formula & space group & case & functional & remark & result \\
\hline
clean W(110) & - & band of the C-C stretch of CH3 bonded to C (mixed with the wag of CH2 bonded to C and Ru; rock of CH2 bonded to C and Ru; the higher in wavenumber of 2 such; one mode per cell) at the reacting site after the step Ru(dmbd)(CO)3 → Ru(dmbd)(CO)2* + CO* (dmbd = 2,3-dimethylbutadiene), A$_{cell}$ = 1.1 nm² & r²SCAN+rVV10 & such values missed their lab check in r2SCAN+rVV10; the product may have lower forms & harmonic wavenumber 905 cm-1 \\
zinc-blende GaP & F-43m & Si on Ga's site next to interstitial H, charge 0, C3v symmetry, local vibrational mode: the highest of 4, mainly a stretch of Si-H & PBEsol at r²SCAN's lattice & - & harmonic wavenumber (64-site cell, one k-point) 1718 cm-1 \\
bare Ag(111) & - & gain peak (mostly the symmetric C-H stretch of CH3 bonded to N) in the infrared difference spectrum (after less before, reacting groups only, field normal to the surface, 20 cm-1 line width) of the step SiMe3(NMe2) → SiMe3* + NMe2*, 1.2 nm² cell & r²SCAN+rVV10 & such values missed their lab check in r2SCAN+rVV10; the product may have lower forms & harmonic wavenumber 2903 cm-1 \\
β-Si3N4(0001) with 6.0 NH2 and 6.0 NH per nm² & - & band of the less bonded N-H stretch of hydrogen-bonded NH2 bonded to Hf and Si (one mode per cell) at the reacting site after the step N-H* + HfCl4 → N-HfCl3* + HCl, 1.5 nm² cell & r²SCAN+rVV10 & such values missed their lab check in r2SCAN+rVV10; the product may have lower forms & harmonic wavenumber 3473 cm-1; harmonic wavenumber with D in place of H 2543 cm-1 \\
amorphous InGaZnO$_{4}$ with 6.9 OH/nm² & - & band of the bend of OH bonded to Ga and In (the lower in wavenumber of 2 such; one mode per cell) at the reacting site after the step O-H* + O-Si(SiCl3)Cl2* → (O)2Si(SiCl3)Cl* + HCl (earlier: Si2Cl6 binds at O-H and loses Cl as HCl; SiCl3 = trichlorosilyl), A$_{cell}$ = 1.2 nm² & rev-vdW-DF2 & such values missed their lab check in r2SCAN+rVV10; one small patch, and a learned potential made the glass; the product may have lower forms; less sure, as it couples to atoms that were held & harmonic wavenumber 473 cm-1 \\
hydroxylated monoclinic HfO2(-111), with 2.3 terminal OH and 2.3 bridging OH per nm² & - & band of the skeletal bend at C bonded to C and three F (mixed with the antisymmetric C-F stretch of CF bonded to C and two F; skeletal bend at C bonded to C and two O; the 2nd highest in wavenumber of 4 such; one mode per cell) at the reacting site after the step OH* + CF3COOH → O2CCF3* + H2O, 1.3 nm² cell & rev-vdW-DF2 & such values missed their lab check in r2SCAN+rVV10; the product may have lower forms & harmonic wavenumber 594 cm-1 \\
hydroxylated α-cristobalite SiO$_{2}$(101) (single silanols, 4.9 OH/nm²) & - & band of the Si-O stretch of OH bonded to Ga and Si (one mode per cell) at the reacting site after the step O-SiMe3* + GaMe3 → O-GaMe2* + SiMe4 (earlier: SiMe3(NMe2) binds at O-H and loses NMe2 as HNMe2), A$_{cell}$ = 1.6 nm² & PBEsol & such values missed their lab check in r2SCAN+rVV10; the product may have lower forms & harmonic wavenumber 844 cm-1 \\
cubic BAs & F-43m & C on As's site next to interstitial H, charge -1, C3v symmetry, local vibrational mode: the highest of 7 found about its light atoms, mainly a stretch of B-H & PBEsol at r²SCAN's lattice & further local modes may be missing; rough, as the stretch pulls hard on its neighbours & harmonic wavenumber (64-site cell, one k-point) 1586 cm-1 \\